Calculated properties

With r²SCAN+rVV10, we obtain for a free-standing (001) film of 6 cation layers cut from monoclinic (P21/c) ZrO2 (2×1 cell, bare, doped with 2 Sm for Zr and 1 O vacancy per 54 Å² cell, dopants in the second cation layer) (remark: not checked against measurements; includes a lasting rearrangement of the host) a mean effective coordination number of Sm of 6.2, a mean bond length of Sm of 2.352 Å, a mean Bader charge of Sm of 2.17 e, a shortest distance from Sm to Sm of 4.76 Å, a shortest distance from Sm to O vacancy of 2.03 Å and a mean change in the bond vectors far from the dopants of 0.02 Å.